DFT results

According to HSE06, the (10-10) surface of La3Rh2AgIn3 (P-62m) (13.1 Å film) (remark: doubtful: it includes the strain energy of another functional's geometry) has a specific surface energy of 1.00 J/m2.
At the PBEsol level, the (11-20) face of AlRu4Ta2Ti (R-3m) (film thickness 10.9 Å) shows a specific surface energy of 2.68 J/m2.
According to PBEsol, the (11-20) face of BiCuBa (P-6m2) (film thickness 6.9 Å) has a specific surface energy of 0.70 J/m2.
At the PBEsol level, the (010) face of HgAg2GeSe3Te (Cm) (film thickness 8.4 Å) shows a specific surface energy of 0.29 J/m2.
According to HSE06, the (001) surface of TiMnO4 (P2/c) (7.3 Å film) (remark: not the ground state) has a specific surface energy of 1.42 J/m2.
According to EAM (force field), the (11-20) face of NiPd2Co2 (R3m) (film thickness 7.8 Å) has a specific surface energy of 1.84 J/m2.
According to r2SCAN+SOC, the (110) face of CuAgYLa (F-43m) (film thickness 12.7 Å) has a specific surface energy of 0.94 J/m2.
According to PBEsol+SOC, the (010) face of copper molybdate-III (film thickness 4.8 Å) (remark: not the ground state; doubtful: it includes the strain energy of another functional's geometry) has a specific surface energy of 0.38 J/m2.
According to PBEsol, the (110) face of GaFeMn2 (Fm-3m) (film thickness 8.2 Å) has a specific surface energy of 2.23 J/m2.
According to HSE06, the (010) face of NbW2TiO8 (Cmm2) (film thickness 6.9 Å) (remark: doubtful: it includes the strain energy of another functional's geometry) has a specific surface energy of 1.09 J/m2.
According to CHGNet 0.3.0 (machine-learned potential), the (100) face of rhodium(III) oxide (Pbcn) (film thickness 7.2 Å) has a specific surface energy of 0.63 J/m2.
According to HISS, the (010) face of ZnCdMg2Se4 (Cm) (film thickness 10.4 Å) (remark: doubtful: it includes the strain energy of another functional's geometry) has a specific surface energy of 0.40 J/m2.
At the PBEsol level, the (100) face of Bi2CaF8 (I4/mmm) (film thickness 8.4 Å) shows a specific surface energy of 0.36 J/m2.
According to PBEsol, the (100) face of SrGeOSe2 (P212121) (film thickness 7.0 Å) has a specific surface energy of 0.45 J/m2.
According to LDA, the (010) face of CoAuS2 (P2/c) (film thickness 13.2 Å) (remark: doubtful: it includes the strain energy of another functional's geometry) has a specific surface energy of 0.96 J/m2.
According to OFR2, the (10-10) face of Ga2Co2Ge (P-3m1) (film thickness 13.7 Å) (remark: doubtful: it includes the strain energy of another functional's geometry) has a specific surface energy of 1.91 J/m2.
At the PBEsol level, the (001) face of niobium dioxide (P21/c) (film thickness 10.1 Å) shows a specific surface energy of 1.01 J/m2.
At the r2SCAN+D3(BJ)-ATM level, the (100) face of TiWNb2O8 (Cmmm) (film thickness 3.4 Å) (remark: doubtful: it includes the strain energy of another functional's geometry) shows a specific surface energy of 1.54 J/m2.
According to PET-OMat-S (machine-learned potential), the (100) surface of SrAgIn2Sn (I4mm) (6.9 Å film) has a specific surface energy of 0.49 J/m2.
At the r2SCAN level, the (100) face of thallium gallium diselenide (I4/mcm) (film thickness 15.9 Å) shows a specific surface energy of 0.20 J/m2.
At the HSE06 level, the (11-20) surface of BaSrIrGa (R3m) (4.3 Å film) (remark: doubtful: it includes the strain energy of another functional's geometry) shows a specific surface energy of 0.48 J/m2.
According to HSE06, the (001) face of PdSbF6 (Fm-3m) (film thickness 8.3 Å) (remark: doubtful: it includes the strain energy of another functional's geometry) has a specific surface energy of -0.10 J/m2.
At the PET-OMat-S (machine-learned potential) level, the (100) face of CrB-type niobium monoboride (Cmcm) (film thickness 8.2 Å) shows a specific surface energy of 3.44 J/m2.
At the LDA level, the (11-20) surface of SrBeSbH (P3m1) (16.8 Å film) (remark: doubtful: it includes the strain energy of another functional's geometry) shows a specific surface energy of 0.95 J/m2.
According to r2SCAN+rVV10, the (100) surface of MgNi6In5 (C2/m) (13.1 Å film) (remark: doubtful: it includes the strain energy of another functional's geometry) has a specific surface energy of 1.36 J/m2.
At the PBEsol level, the (11-20) surface of Nb4W2Mo3 (P-3m1) (6.8 Å film) shows a specific surface energy of 3.06 J/m2.
According to PET-OMat-S+D3(BJ) (machine-learned potential), the (010) surface of Cs2Ge3Te5 (C2/m) (8.7 Å film) has a specific surface energy of 0.27 J/m2.
According to r2SCAN, the (010) face of AlGaBAs3 (Cm) (film thickness 9.4 Å) has a specific surface energy of 0.74 J/m2.
According to LDA, the (110) surface of Co3Zn (P4/mmm) (3.6 Å film) (remark: doubtful: it includes the strain energy of another functional's geometry) has a specific surface energy of 2.56 J/m2.
At the MACE-MPA-0 (machine-learned potential) level, the (100) face of SnCdK2S4 (C2) (film thickness 10.6 Å) shows a specific surface energy of 0.24 J/m2.
According to PBEsol, the (010) face of CuNi6Fe5 (Cmmm) (film thickness 5.3 Å) has a specific surface energy of 2.79 J/m2.
At the PBEsol level, the (100) face of Zn2CdSeTe2 (I-4m2) (film thickness 4.3 Å) shows a specific surface energy of 0.26 J/m2.